With r2SCAN+rVV10, we obtain for a T-phase (P4mm) PbZr0.5Ti0.5O3 (001) layer between two grounded Ir (001) contacts (17 cation planes thick, ending in (Zr,Ti)O2, ordered alloy, fcc Ir strained to fit the film, abrupt single-domain model, planes counted from the interface that the polarization points away from) (remark: not checked against measurements) a mean cation Bader charge in cation plane 13 of 2.46 e, a mean cation Bader charge in cation plane 14 of 1.40 e, a mean cation Bader charge in cation plane 15 of 2.46 e, a mean cation Bader charge in cation plane 16 of 1.39 e and a mean cation Bader charge in cation plane 17 of 2.17 e.